Simulation summary

InAg2RhSc4 (R-3m) | DFT-r2SCAN | bulk modulus 95 GPa